Simulation summary

formula, case, functional, remark, result
amorphous HfO2 with 6.7 OH per nm², "HfCl4 adsorbed on a full inhibitor layer of acetic acid (bound by AcOH + OH* → C2H3O2* + H2O; 6.7 per nm²), 1.19 nm² cell", transition-state theory on rev-vdW-DF2//r²SCAN+rVV10, not checked against measurements; one patch of a glass that a learned potential made; with estimated vibrations, Arrhenius activation energy of molecular desorption at 250 °C 1.26 eV; log10 of the rate constant for non-dissociative desorption in s⁻¹ at 150 °C 3.6; log10 of the rate constant for non-dissociative desorption in s⁻¹ at 250 °C 6.5; log10 of the rate constant for non-dissociative desorption in s⁻¹ at 350 °C 8.4
single Sb atom on freestanding graphene with an alternating N/O-substituted divacancy of 4 rim atoms, -, r²SCAN+rVV10, this method missed its lab check, "−ΔE_ads at the most stable site, relative to the free atom 1.05 eV; penetration transition-state energy vs. free atom 1.31 eV; ΔE at the most stable site vs. bulk Sb 1.74 eV; energy of the penetration transition state referenced to bulk Sb 4.10 eV; energy relative to an adatom on the pristine sheet at its deepest site -0.88 eV; energy difference between the penetration transition state and an adatom on the pristine sheet, positive if the transition state is higher 1.48 eV"
gaseous Hf(EtCp)(NMe2)3⁺, "doublet, cation of: tris(dimethylamido)(ethylcyclopentadienyl)hafnium", ωB97X-D3(BJ), -, charge on the Hf atom from Hirshfeld population analysis (HPA) 0.62 e; Hirshfeld fragment charge q(EtCp) 0.15 e; algebraically smallest sum of Hirshfeld atomic charges over one N(CH₃)₂ ligand -0.08 e; maximum Hirshfeld group charge q(NMe2) of an individual dimethylamido ligand 0.36 e; Hirshfeld spin density on Hf -0.01; Hirshfeld spin population on the ethylcyclopentadienyl ligand 0.05
dried a-SiO2 substrate with strained Si exposed at the surface and free OH at 1.4 groups/nm², "reaction MoCl5 → MoCl4* + Cl* at a full inhibitor layer of (dimethylamino)trimethylsilane (bound by SiMe3(NMe2) → SiC3H9* + C2H6N*; 0.7 per nm²), 1.45 nm² surface unit cell", r²SCAN+rVV10, one patch of a glass that a learned potential made; the slab has a lower form, d(Mo–O) of the reacting pair at the TS 2.06 angstrom; d(Cl–Si) of the reacting pair at the TS 2.39 angstrom; d(Mo–Cl) of the reacting pair at the TS 2.49 angstrom; d(O–Si) of the reacting pair at the TS 2.11 angstrom
the reaction CH2CHCO* → CHCHCO* + H* on Ru(0001), -, optB88-vdW//rev-vdW-DF2, not checked against measurements, reaction energy with each species adsorbed separately -0.31 eV
the gas-phase dissociative electron attachment e⁻ + SiHMe(OEt)2 → SiMe(OEt)2 + H⁻, -, ωB97M-V//ωB97X-D3(BJ), not checked against measurements, thermochemical threshold E_th(0 K) 3.34 eV
Ge-doped SrTiO3 perovskite (1 Ge replacing Ti per 8 f.u.), "stress-free, space group R3", GGA-PBEsol, not checked against measurements; its symmetry isn't settled, "lowest Γ-point optical phonon frequency (40-atom cell, no LO-TO splitting) 19 cm^-1; highest Γ-point optical phonon frequency (40-atom cell, without LO-TO splitting) 823 cm^-1"
"amorphous mixed oxide of indium, gallium and zinc in the atomic proportions 2:1:1", "In atom (neighbours O at 2.12, 2.13, 2.17, 2.17 and 2.32 Å; nearest metal Zn at 2.97 Å; 2.09 Å from the defect) with the most spin in its sphere at an O vacancy (charge +1; the missing O was bonded to 3 In and 1 Zn; nearest metals In at 2.1 Å, Zn at 2.2 Å, In at 2.3 Å, In at 2.5 Å and Ga at 3.3 Å)", HSE06 on r²SCAN geometries, not checked against measurements; a learned potential made the glass; it may ionize in a larger cell; this method's Ga and In couplings were 30 to 70% too small in two measured radicals; the isotropic part lacks core polarization; this form is never the stable one in HSE06, isotropic ¹¹⁵In HFCC 1690 MHz; ¹¹⁵In hyperfine coupling tensor principal component (smallest in magnitude) 1645 MHz; A_mid(¹¹⁵In) (hyperfine principal value of intermediate magnitude) 1646 MHz; largest-magnitude eigenvalue of the In-115 hyperfine matrix 1780 MHz
clean Mo(110), "reaction GaCl3 → GaCl2* + Cl* at a full inhibitor layer of butanethiol (bound by BuSH → C4H9S* + ½ H2; 5.9 per nm²), less one molecule per cell,, 1.54 nm² surface unit cell", r²SCAN+rVV10, "not checked against measurements; the inhibitors move aside, over an unknown barrier; the top may be a constrained point on the way into the layer", TS energy relative to separated reactants -0.48 eV
the reaction SiH3Cl* → SiH3* + Cl* on Si-terminated MnP-type RhSi(011) (axes b < a < c), -, harmonic transition-state theory on RPBE//rev-vdW-DF2, the saddle is mainly another motion than the bond's breaking, "log10(k_f/s⁻¹) at 200 °C 11.8; log10(k_f/s⁻¹) at 300 °C 11.9; log10(k_f/s⁻¹) at 400 °C 11.9; log10 k_b (s⁻¹ per site, unit coverages) at 300 °C 2.8; log10 of the fraction of gas-phase collisions with the surface that lead to reaction at 300 °C -5.0"
Ga-doped monoclinic Hf0.5Zr0.5O2 (P21/c) with Ga on 6.25% of cation sites and charge-compensating vacancies on 1.56% of O sites, "ε_xx = ε_yy = +3% referred to the polar phase's (111) plane, this phase's own lowest-energy orientation, one SQS realization, Hf15Zr15Ga2O63", DFT-LDA, not checked against measurements, "shortest pseudocubic lattice parameter 4.928 angstrom; pseudocubic lattice parameter b_pc, with a_pc ≤ b_pc ≤ c_pc 5.088 angstrom; longest pseudocubic axis 5.270 angstrom"
polar orthorhombic (Pca21) ZrO2 with Y on 6.25% of the cation sites and compensating vacancies on 1.56% of the O sites, "clamped to the polar phase's (111) plane at -3% biaxial strain, in its own lowest orientation, one quasi-random Zr30Y2O63 cell", r²SCAN+rVV10, -, average Bader charge per Y atom 2.23 e; average Bader charge per Zr atom 2.68 e; average Bader charge per O atom -1.35 e